crystal  symmetry  case  functional  remark  result
Cu3TiS2Te2  Cmm2  -  HSE06  -  density of states within about 0.2 eV of the Fermi level 0.199 states/eV per atom
ScAuIn  F-43m  -  LAK  -  formation energy -0.6 eV/atom
KLi2P  R3m  -  r2SCAN  -  electron effective mass 0.27 m_e
Ga2CS  I-42d  (100)-plane biaxial strain: -3.6%, cell clamped out of plane  r2SCAN  without LO-TO splitting  highest zone-center phonon 764 cm-1
GeSiC2  R3m  at 20 GPa  HSE06  -  calculated smallest direct gap 2.891 eV
Sr2Zn3  P-3m1  -  r2SCAN  doubtful  Drude plasma energy (along c) 3.267 eV
Cu2TaNbO6  C2/m  -  PBEsol  -  static dielectric constant 16
TaGa  Cmcm  -  MACE-MPA-0 (machine-learned potential)  -  formation energy -0.2 eV/atom
Zn5S2Se2Te  Imm2  -  PBEsol  doubtful  hole mass (harmonic mean over directions) 0.277 m_e
AuBiW2O8  I-4  -  DD-r²SCANH+SOC  -  calculated smallest direct gap 2.708 eV
YNiHgGe2  I-4m2  +2.25% (001) biaxial strain  MACE-MPA-0 (machine-learned potential)  without LO-TO splitting  highest zone-center phonon 235 cm-1
NaLa2TaO6  P21/c  +2% uniaxial deformation along [100]  PBEsol  -  calculated smallest direct gap 4.093 eV
CaNiSi3  I4mm  -  PBEsol  -  resistivity times mean free path, ρλ (in the basal plane) 13.65 10⁻¹⁶ Ω m²; resistivity times mean free path, ρλ (along c) 19.69 10⁻¹⁶ Ω m²; Poisson's ratio (Hill average) 0.276; longitudinal speed of sound in a polycrystal 6.842 km/s; transverse speed of sound in a polycrystal 3.807 km/s; elastic Debye temperature 503.8 K
ordered Ta0.5Nb0.5Bi  Pmm2  +2% (010) biaxial strain  PET-MAD-S 1.6 (machine-learned potential)  without LO-TO splitting  highest zone-center phonon 221 cm-1
TiSi5C6  P3m1  -  PBEsol+SOC  -  electron effective mass 1.37 m_e
ordered Hg0.75Cd0.25Te  P-43m  -  AM05  -  volume 35 Å³/atom